Computed values

Calculations on the homogeneous gas reaction in which HfH3I and BH3 swap ligands to yield HfH4 and BH2I with ωB97X-D3(BJ) yield a r(Hf–H) for the bond formed in the first product of 1.85 Å, a Mayer bond order of the new Hf-H bond in the first product of 0.96, a Hirshfeld atomic charge of hafnium in product 1 of 0.76 e, an interatomic distance R(B-I) of the newly created bond in the second product of 2.10 Å, a Mayer bond order of the new B-I bond in the second product of 1.36 and a B Hirshfeld charge (product 2) of 0.12 e.

With ωB97X-D3(BJ), we obtain for the gas-phase ligand transfer Hf(N(CH3)2)4 + Si2H6 -> HfH(N(CH3)2)3 + CH3N(CH3)SiH2SiH3 a r(Hf–H) for the bond formed in the first product of 1.90 Å, a Mayer bond order of the new Hf-H bond in the first product of 0.98, a Hirshfeld atomic charge of hafnium in product 1 of 0.61 e, an interatomic distance R(Si-N) of the newly created bond in the second product of 1.72 Å, a Mayer bond order of the new Si-N bond in the second product of 1.12 and a Hirshfeld partial charge on Si at the reaction center of the second product of 0.26 e.